Simulation summary

According to DFT-r2SCAN, Mg3In2O6 (C2/m) has a formation energy from the elements of -2.37 eV atom⁻¹.

At the DFT-PBE level, NbAl (Fd-3m) shows a ρ of 5.91 g/cm3, a cohesive energy per atom of 5.28 eV atom⁻¹ and a D(EF) of 0.71 per eV per atom.

According to r²SCAN+U, LiNiVF6 (P42nm) has a formation energy from the elements of -2.92 eV atom⁻¹.

According to r²SCAN+rVV10, KNdTiO4 (P4/nmm) (remark: 4f moments left out) has a magnetic moment of 0.00 μ_B/atom.

At the r²SCAN+U level, CoNbO4 (C2/m) shows a compression modulus of 192 GPa.

According to r²SCAN+rVV10, YAsTe (P4/nmm) has an atomic volume of 24.9 Å³/atom.

At the r²SCAN+rVV10 level, SmAuBi2 (P4/nmm) shows a ρ of 12.10 g/cm3, an energy relative to the most stable decomposition products of 55 meV/atom and a D(EF) of 0.35 per eV per atom.

At the r²SCAN+rVV10 level, K3Pb2Cl8 (P-1) shows a formation energy from the elements of -1.67 eV atom⁻¹.